First-principles data

[r2SCAN+rVV10 shifted to the HSE06 gap] C8H18Cl2N6O4Pt (space group No. 2): refractive index n (λ → ∞) = 1.73, electronic contribution to the dielectric constant = 3.00, real refractive index (589 nm) = 1.76, long-wavelength Δn = 0.166, birefringence at 589 nm = 0.178, Abbe no. = 39
[HSE06] C16H16N2O2Pd (space group No. 14): calculated bandgap = 3.00 eV
[r²SCAN] Y3AuAl3Ge2 (space group No. 189): reflectance dip wavelength = 610 nm, reflectivity at the bottom of the spectral dip = 50 %
[r2SCAN+rVV10] B1 CsBr: Bader volume averaged over Cs sites = 41.0 Å³, Bader volume averaged over Br sites = 48.6 Å³
[r²SCAN] Ca7In3N2 (space group Cmmm): g(E_F) = 0.46 per eV per atom
[HSE06] Zn2VIO7 (space group No. 7): calculated minimum direct band gap = 4.24 eV, calculated band-gap energy (incl. SOC) = 4.23 eV, calculated E_g^dir (with SOC) = 4.23 eV
[r²SCAN] DyZn2 (space group No. 74): CIELAB lightness = 78, color coordinate a* = 1, b* coordinate in CIELAB colour space = 11, CIE 1976 a,b chroma = 11
[r²SCAN] VWRhIr (space group I-4m2): bulk modulus B = 308 GPa